Computed values

PbCl2 in Fm-3m by r2SCAN -> density 5.37 g/cc, energy relative to competing phases 19 meV/atom, cohesion energy 3.18 eV/atom; vs lab value: PbCl2 (Pnma): density 5.81 g/cm³, cohesive energy 797.8 kJ/mol (standard enthalpy of atomisation at 298 K)
Ag4BaS3 in P1 by r2SCAN+rVV10 -> density 6.03 g/cc, cohesion energy 3.70 eV/atom